Simulation summary

Task: estimate the LDA result for S on the I site (S_I) in a sheet of ZnI2 (1/24 substitution).
Answer: total spin moment ms of the cell 1 Bohr magnetons and largest atomic spin magnetic moment 0.632 Bohr magnetons